Simulation summary

compound & symmetry & system & method & result \\
\hline
IrLi₂Pt & P-6m2, #187 & - & r²SCAN+rVV10 & heat of formation -0.4 eV/atom \\
RbInC2O6 & R-3 & temperature: 300 & Boltzmann equation in PET-MAD, on a structure that the potential relaxed and DFT didn't & proportion of lattice thermal conductivity due to interband phonon tunnelling at room temperature (Boltzmann transport, machine-learned interatomic potential) 13 %; proportion of heat-carrying phonon scattering due to 4-phonon interactions at room temperature (Peierls-Boltzmann equation, machine-learning force field) 26 %; κ-weighted median phonon MFP (MLIP, BTE, 300 K) 12.9 nm \\
Cl₂Si & Pnma, #62 & - & the Bethe-Salpeter equation (on r²SCAN's bands) & BSE binding energy of the lowest singlet exciton 1.105 eV; energy offset ΔE of the lowest optically bright exciton from the lowest singlet state 1 meV; total oscillator strength f_tot of the first bright exciton 1.61 per nm³; energy of the lowest singlet exciton relative to the lowest triplet 230.0 meV \\
AlHSiSr & P3m1, #156 & - & HSE06 hybrid DFT & V/N 19 Å³ per atom \\
Cs₂O₉Te₄ & R3m, #160 & - & r2SCAN meta-GGA & ρ 4.98 g/cm3; energy relative to competing phases 146 meV per atom; cohesive energy of the solid 3.58 eV/atom \\
Ce2N2Te & P-3m1 & - & r2SCAN meta-GGA & heat of formation -1.7 eV/atom \\
BaCl2 & P-62m & temperature: 300 & Boltzmann equation in PET-MAD, on a structure that the potential relaxed and DFT didn't & direction-averaged lattice thermal conductivity at room temperature from the phonon BTE with a machine-learning interatomic potential 0.70 W/mK; κL along the highest-κL direction (BTE, MLIP, 300 K) 0.73 W/mK; lattice thermal conductivity along the least conductive direction at room temperature (BTE, machine-learned potential) 0.69 W/mK; ratio of κL along the most conductive direction to that along the least conductive at room temperature (Boltzmann transport, ML interatomic potential) 1.05; directionally averaged lattice thermal conductivity κL of the isotopically pure crystal at room temperature from the phonon BTE with an ML potential 0.71 W/mK; average phonon linewidth as a percentage of frequency at room temperature from a BTE calculation with a machine learning potential (MLP) 6.9 % \\
NaS₂Sc & P6₃/mmc, #194 & - & HSE06 hybrid DFT & calculated energy band gap 2.7 eV \\
GeHfTe & P4/nmm, #129 & - & phonons alone in r²SCAN, at 300 K & mean free path of conduction electrons at room temperature with the r2SCAN meta-GGA 18.2 nm \\
Bi₂Li₄SrTe & P4/mmm, #123 & - & r²SCAN+rVV10 & V/N 25 Å³ per atom \\
HfLi₂O₃ & C2/c, #15 & - & HSE06 hybrid DFT & calculated energy band gap 6.0 eV \\
AlMoO₄ & C2/m, #12 & - & HSE06 hybrid DFT & calculated energy band gap 2.2 eV \\